Simulation summary

Bi3O3(OH)F2 [P1] (no spin) was studied in r2SCAN, where its calculated band gap equals 3.30 eV.
Within an optimally tuned hybrid with spin-orbit coupling, Sr$_2$PO$_3$F$_3$ [Cc] is found to have a calculated band gap of 9.36 eV.
Within r2SCAN+U, Cs$_6$V$_2$Br$_5$F$_7$ [Amm2] is found to have a calculated band gap of 2.00 eV.
NaYbTeBr [P4/mmm] was studied in HSE06, where its calculated band gap equals 1.92 eV.
Rb$_2$Mg(TeO$_3$)$_2$ [R-3m] was studied in HSE06, where its calculated band gap equals 5.11 eV.
Within HSE06, pyrite-type MnTe2 [Pa-3] is found to have a calculated band gap of 0.46 eV.
NaNiMnO4 [P21/m] was studied in r2SCAN, where its calculated band gap equals 0.55 eV.
Rb$_2$MnBr$_5$ [P4/mmm] was studied in r2SCAN, where its calculated band gap equals 0.80 eV.
RbYW$_2$O$_8$ [P-3m1] was studied in HSE06, where its calculated band gap equals 6.25 eV.
Within HSE06, Cs2ThF6 [C2/m] is found to have a calculated band gap of 8.29 eV.
PbMg(TeO$_3$)$_2$ [P3m1] was studied in r2SCAN, where its calculated band gap equals 3.44 eV.
NiWTe [P2$_1$/m] was studied in PBE, where its calculated band gap equals 0.00 eV.
Within r2SCAN+rVV10, CsCrBr$_2$Cl [P4/mmm] is found to have a calculated band gap of 0.00 eV.
Rb$_2$AgAuI$_6$ [P2$_1$/c] was studied in r2SCAN+rVV10, where its calculated band gap equals 0.63 eV.
Within r2SCAN, Sc$_2$TiIr$_5$B$_2$ [P4/mbm] is found to have a calculated band gap of 0.00 eV.
Na2Au3Cd14 [R-3m] was studied in PBE, where its calculated band gap equals 0.00 eV.
LiLuTe$_2$ [P-3m1] was studied in HSE06, where its calculated band gap equals 1.68 eV.
Within HSE06, KNaPdTe$_2$ [Pmmn] is found to have a calculated band gap of 0.61 eV.
Within HSE06, MoBS$_3$ [P-3m1] is found to have a calculated band gap of 1.65 eV.
Within HSE06, hexagonal InGaO$_3$ is found to have a calculated band gap of 3.31 eV. When InGaO3 (β-Ga2O3 type, C2/m) is measured, the band gap is 3.3 eV (approximate).
Within r2SCAN, LuTa$_2$B$_6$ [P6/mmm] is found to have a calculated band gap of 0.00 eV.
Within r2SCAN+rVV10, CuZn$_2$GaSe$_4$ [P222$_1$] is found to have a calculated band gap of 0.88 eV.
Within HSE06, CsRb$_2$LiCl$_4$ [P4/mmm] is found to have a calculated band gap of 6.24 eV.
KNaAl$_2$S$_4$ [I-4] was studied in HSE06, where its calculated band gap equals 4.57 eV.
Within r2SCAN+D4, PH$_2$Cl$_2$ [R3m] is found to have a calculated band gap of 3.93 eV.
RbNaCdTe2 [I-4m2] was studied in HSEsol, where its calculated band gap equals 1.79 eV.
PbPt$_2$I$_6$ [C2/m] was studied in DD-r2SCANH with spin-orbit coupling, where its calculated band gap equals 1.99 eV.
Within HSE06, BaPbBr4 [Pmc21] is found to have a calculated band gap of 3.96 eV.
Tl2Sn2S3 [C2/c] was studied in HSE06, where its calculated band gap equals 1.08 eV.
Within HSE06, Cs2NaYH6 (cesium sodium yttrium hydride) [No. 225] is found to have a calculated band gap of 3.93 eV.
Within HSE06, ordered Sn$_{0.25}$Si$_{0.75}$S$_2$ [P-4] is found to have a calculated band gap of 3.51 eV.
Sr$_2$Lu$_6$O$_{11}$ [C2/m] was studied in DD-r2SCANH with spin-orbit coupling, where its calculated band gap equals 5.99 eV.